Computed values

Within r2SCAN+rVV10, PtAgBi6 (space group R-3) is found to have a 6p orbital population per Bi atom (occupied states) of 3.1 and an occupied Bi 6p band center relative to the Fermi level of -2.83 eV.
Within r2SCAN+rVV10, the barium lead tin bromide BaPbSnBr$_6$ (space group P4$_2$nm) is found to have a 5p orbital population per Ba atom (occupied states) of 6.0, a normalized first moment of the occupied Ba 5p projected density of states about the VBM of -12.29 eV, a 6s orbital population per Pb atom (occupied states) of 2.0, a normalized first moment of the occupied Pb 6s projected density of states about the VBM of -7.06 eV, a 6p orbital population per Pb atom (occupied states) of 1.3 and a 5s orbital population per Sn atom (occupied states) of 2.0.
Ca2CuRhO6 (space group P21/c) was studied in DFT-r2SCAN, where its 3d orbital population per Cu atom (occupied states) equals 9.0, its occupied Cu 3d band center relative to the Fermi level equals -3.40 eV, its 4d orbital population per Rh atom (occupied states) equals 6.7, its occupied Rh 4d band center relative to the Fermi level equals -4.53 eV, its 2p orbital population per O atom (occupied states) equals 5.0 and its occupied O 2p band center relative to the Fermi level equals -2.91 eV.
SrCuAg (space group P-6m2) was studied in DFT-r2SCAN, where its 3d orbital population per Cu atom (occupied states) equals 9.9, its occupied Cu 3d band center relative to the Fermi level equals -2.66 eV, its 4d orbital population per Ag atom (occupied states) equals 9.9 and its occupied Ag 4d band center relative to the Fermi level equals -5.24 eV.
intermetallic FePd$_6$Bi (space group P4/mmm) was studied in DFT-r2SCAN, where its 3d orbital population per Fe atom (occupied states) equals 6.3, its occupied Fe 3d band center relative to the Fermi level equals -4.30 eV, its 4d orbital population per Pd atom (occupied states) equals 9.3, its occupied Pd 4d band center relative to the Fermi level equals -2.80 eV, its 6s orbital population per Bi atom (occupied states) equals 1.7 and its occupied Bi 6s band center relative to the Fermi level equals -11.30 eV.
Cs2 S3 Te1 (space group P2$_1$/c) was studied in r2SCAN+rVV10, where its 5p orbital population per Cs atom (occupied states) equals 6.0, its normalized first moment of the occupied Cs 5p projected density of states about the VBM equals -7.41 eV, its 5s orbital population per Te atom (occupied states) equals 1.7, its normalized first moment of the occupied Te 5s projected density of states about the VBM equals -11.60 eV, its 5p orbital population per Te atom (occupied states) equals 3.2 and its 3p orbital population per S atom (occupied states) equals 4.9.
Within DFT-r2SCAN, the sodium silver sulfide Na$_3$AgS$_2$ (space group Ibam) is found to have a 4d orbital population per Ag atom (occupied states) of 9.8, a normalized first moment of the occupied Ag 4d projected density of states about the VBM of -2.93 eV, a 3p orbital population per S atom (occupied states) of 5.3 and a normalized first moment of the occupied S 3p projected density of states about the VBM of -1.13 eV.
intermetallic GdIrIn (space group P$\bar{6}$2m) was studied in DFT-r2SCAN, where its 5d orbital population per Gd atom (occupied states) equals 2.1, its occupied Gd 5d band center relative to the Fermi level equals -2.63 eV, its 4f orbital population per Gd atom (occupied states) equals 7.1, its occupied Gd 4f band center relative to the Fermi level equals -5.06 eV, its 5d orbital population per Ir atom (occupied states) equals 8.2 and its occupied Ir 5d band center relative to the Fermi level equals -2.30 eV.
Fr4Cu3F10 (space group C2/m) was studied in DFT-r2SCAN, where its 3d orbital population per Cu atom (occupied states) equals 9.1, its normalized first moment of the occupied Cu 3d projected density of states about the VBM equals -2.43 eV, its 2p orbital population per F atom (occupied states) equals 5.8 and its normalized first moment of the occupied F 2p projected density of states about the VBM equals -4.06 eV.
kononovite (NaMg(SO$_4$)F) was studied in DFT-r2SCAN, where its 3p orbital population per S atom (occupied states) equals 1.2, its normalized first moment of the occupied S 3p projected density of states about the VBM equals -6.00 eV, its 2p orbital population per O atom (occupied states) equals 5.0, its normalized first moment of the occupied O 2p projected density of states about the VBM equals -2.64 eV, its 2p orbital population per F atom (occupied states) equals 5.9 and its normalized first moment of the occupied F 2p projected density of states about the VBM equals -2.68 eV.
the holmium copper tin sulfide Ho$_3$CuSnS$_7$ (space group P6$_3$) was studied in DFT-r2SCAN, where its 3p orbital population per S atom (occupied states) equals 4.7 and its normalized first moment of the occupied S 3p projected density of states about the VBM equals -2.71 eV.
Within DFT-r2SCAN, RuTeSe (space group P213) is found to have a 4d orbital population per Ru atom (occupied states) of 7.4, a normalized first moment of the occupied Ru 4d projected density of states about the VBM of -1.52 eV, a 5s orbital population per Te atom (occupied states) of 1.7, a normalized first moment of the occupied Te 5s projected density of states about the VBM of -11.38 eV, a 5p orbital population per Te atom (occupied states) of 3.8 and a normalized first moment of the occupied Te 5p projected density of states about the VBM of -3.46 eV.
Within r2SCAN+U, the actinium cobalt oxide AcCo$_2$O$_6$ (space group C2/m) is found to have a 3d orbital population per Co atom (occupied states) of 6.8, a normalized first moment of the occupied Co 3d projected density of states about the VBM of -3.81 eV, a 6d orbital population per Ac atom (occupied states) of 0.9, a normalized first moment of the occupied Ac 6d projected density of states about the VBM of -3.03 eV, a 5f orbital population per Ac atom (occupied states) of 0.4 and a normalized first moment of the occupied Ac 5f projected density of states about the VBM of -2.40 eV.
BiRhS2 (space group P3m1) was studied in r2SCAN+rVV10, where its 6s orbital population per Bi atom (occupied states) equals 1.9, its occupied Bi 6s band center relative to the Fermi level equals -10.85 eV, its 6p orbital population per Bi atom (occupied states) equals 2.7, its occupied Bi 6p band center relative to the Fermi level equals -3.02 eV, its 4d orbital population per Rh atom (occupied states) equals 7.8 and its occupied Rh 4d band center relative to the Fermi level equals -3.09 eV.
the aluminum tin sulfide Al$_4$SnS$_7$ (space group Pmn2$_1$) was studied in DFT-r2SCAN, where its 3p orbital population per Al atom (occupied states) equals 1.6, its 5s orbital population per Sn atom (occupied states) equals 1.9, its normalized first moment of the occupied Sn 5s projected density of states about the VBM equals -4.74 eV, its 5p orbital population per Sn atom (occupied states) equals 1.5, its 3p orbital population per S atom (occupied states) equals 4.7 and its normalized first moment of the occupied S 3p projected density of states about the VBM equals -2.27 eV.
Within DFT-r2SCAN, Ca2Pt2Ag (space group C2/c) is found to have a 5d orbital population per Pt atom (occupied states) of 9.4, an occupied Pt 5d band center relative to the Fermi level of -2.81 eV, a 4d orbital population per Ag atom (occupied states) of 9.9 and an occupied Ag 4d band center relative to the Fermi level of -4.89 eV.
Within DFT-r2SCAN, the barium magnesium hydride BaMgH$_4$ (space group Cmcm) is found to have a 5p orbital population per Ba atom (occupied states) of 6.0, a normalized first moment of the occupied Ba 5p projected density of states about the VBM of -12.37 eV, a 1s orbital population per H atom (occupied states) of 1.6 and a normalized first moment of the occupied H 1s projected density of states about the VBM of -2.42 eV.
intermetallic LaCu$_2$Al$_{10}$ (space group Fmmm) was studied in DFT-r2SCAN, where its 5d orbital population per La atom (occupied states) equals 2.5, its occupied La 5d band center relative to the Fermi level equals -2.78 eV, its 4f orbital population per La atom (occupied states) equals 0.2, its occupied La 4f band center relative to the Fermi level equals -1.15 eV, its 3d orbital population per Cu atom (occupied states) equals 9.7 and its occupied Cu 3d band center relative to the Fermi level equals -4.16 eV.
Within r2SCAN+rVV10, C$_{15}$H$_{23}$NO$_5$ (space group P1) is found to have a 2p orbital population per N atom (occupied states) of 3.7 and a normalized first moment of the occupied N 2p projected density of states about the VBM of -6.77 eV.
Within r2SCAN+rVV10, the barium strontium manganese telluride BaSrMnTe$_3$ (space group Cmcm) is found to have a 5p orbital population per Te atom (occupied states) of 5.2 and a normalized first moment of the occupied Te 5p projected density of states about the VBM of -1.51 eV.
O1 Se1 Tl4 (space group P2$_1$/m) was studied in r2SCAN+rVV10, where its 6s orbital population per Tl atom (occupied states) equals 1.7, its normalized first moment of the occupied Tl 6s projected density of states about the VBM equals -5.02 eV, its 6p orbital population per Tl atom (occupied states) equals 1.0, its normalized first moment of the occupied Tl 6p projected density of states about the VBM equals -3.25 eV, its 2p orbital population per O atom (occupied states) equals 4.9 and its normalized first moment of the occupied O 2p projected density of states about the VBM equals -3.13 eV.
the niobium nickel arsenide Nb$_4$NiAs (space group P4/mcc) was studied in DFT-r2SCAN, where its 4d orbital population per Nb atom (occupied states) equals 4.3, its occupied Nb 4d band center relative to the Fermi level equals -2.19 eV, its 3d orbital population per Ni atom (occupied states) equals 8.7, its occupied Ni 3d band center relative to the Fermi level equals -2.89 eV, its 4s orbital population per As atom (occupied states) equals 1.4 and its occupied As 4s band center relative to the Fermi level equals -12.64 eV.
C$_{18}$H$_{15}$FN$_2$O$_2$ (space group P$\bar{1}$) was studied in r2SCAN+rVV10, where its 2p orbital population per N atom (occupied states) equals 3.1, its normalized first moment of the occupied N 2p projected density of states about the VBM equals -4.67 eV, its 2p orbital population per F atom (occupied states) equals 5.2 and its normalized first moment of the occupied F 2p projected density of states about the VBM equals -6.30 eV.
intermetallic ScPt$_9$Ga$_2$ (space group P4/mmm) was studied in DFT-r2SCAN, where its 3d orbital population per Sc atom (occupied states) equals 1.9, its occupied Sc 3d band center relative to the Fermi level equals -3.15 eV, its 5d orbital population per Pt atom (occupied states) equals 8.9, its occupied Pt 5d band center relative to the Fermi level equals -3.46 eV, its 4s orbital population per Ga atom (occupied states) equals 1.3 and its occupied Ga 4s band center relative to the Fermi level equals -6.80 eV.